Computed values

formula, space group, case, method, remark, result
rhombohedral ordered In0.5Ga0.5As(11-20) surface, "R-3m, #166", t_film = 3.9 Å, PBEsol, -, γ_surf 0.49 J m⁻²
YSc2In3N6, P4/mmm, "La substituting for Y, 1 in 4", revPBE0, -, calculated largest spacing between adjacent energy levels near the Fermi level 1.875 eV; calculated energy gap between occupied and unoccupied states 1.875 eV
tetragonal SnAl2La5, "I4/mcm, #140", "neutral aluminum on the tin site (Al_Sn), 32-atom simulation cell", PBEsol, -, average DOS within approximately ±0.4 eV of the Fermi level 1.197 states/eV per atom
rhombohedral AuBaO2, "R-3m, #166", -, PBEsol, -, c13 42.55 GPa; c33 95.33 GPa; c44 7.66 GPa; Poisson's ratio (Voigt–Reuss–Hill average) 0.390; polycrystalline longitudinal sound velocity 3.113 km/s; polycrystalline shear wave velocity 1.324 km/s
Ca8Y, I4/mmm, "(001) surface, 10.9 Å film", HSE06, -, calculated band gap Eg 0.00 eV
ZnC, P-3m1, "Si substituting for C, 1 in 18", r2SCAN+D3(BJ), -, ΔE_sub 3.19 eV
scheelite-type MoCaO4, -, "erbium substituting for molybdenum (Er_Mo), 1 out of 8", r²SCAN, -, total spin magnetic moment of the cell 6 Bohr magnetons; maximum spin magnetic moment on a single atom 3.075 Bohr magnetons
Cu2ZnIn2Se2S3, Cm, -, MACE-MPA-0 (machine-learned potential), -, bulk elastic modulus 60 GPa
trigonal TiZr4Hf3N8, "P3m1, #156", -, PBEsol, -, c33 566.0 GPa; c44 116.5 GPa; Poisson's ratio (Voigt–Reuss–Hill average) 0.256
trigonal Zn2PbSrO2S2, "P3m1, #156", "2D sheet, 1-layer slab", rev-vdW-DF2, doubtful, CBM depth below vacuum 6.18 eV
Ga4AlN2P3, R3m, "(11-20) surface, 7.2 Å film", PBEsol, -, calculated direct band gap 1.139 eV
monoclinic AlGa2ScO6, "C2/c, #15", -, r²SCAN, -, electron band mass 0.39 m_0